| compound | symmetry | system | method | remark | result |
|---|---|---|---|---|---|
| ScInY2O6 | #146 | zinc substitutional on yttrium (Zn_Y) (site 2 of 2), 12.5% Zn doping | WC | doubtful: a missing or small moment may come from starting with too little spin, or none | total spin magnetic moment of the cell 0.000 μ_B; maximum atom-resolved spin moment 0.000 μ_B |
| CdAsSe3 | #148 | - | PET-OMAD-S+D3(BJ) (machine-learned potential) | - | E_f -0.13 eV/atom |
| Sn2SSe3 | Cm | sheet, 3 layers | PET-OMat-S+D3(BJ) (machine-learned potential) | - | energy of cleavage 0.37 J/m² |
| ordered MoS1.5Se0.5 | #8 | sheet, 1 layer thick | rev-vdW-DF2 | - | hole effective mass (harmonic mean over directions) 0.621 m₀ |